Compound & Symmetry & System & Method & Remark & Surface energy σ [J m-2] \\
\hline
CoPt2NiSi2 (cobalt platinum nickel silicide) & R3m, no. 160 & (11-20) surface, 5.7 Å thick & PET-OMat-S (machine-learned potential) & - & 1.76 \\
niobium arsenide & I4_1md, no. 109 & (100) surface, 6.9 Å thick & PBE & doubtful: it includes the strain energy of another functional's geometry & 2.14 \\
rock-salt ZrN & Fm-3m & (001) surface, 15.9 Å film & PBEsol & - & 1.60 \\
ZrTiSi4 & Amm2 & (010) surface, 3.6 Å film & PBEsol & - & 2.23 \\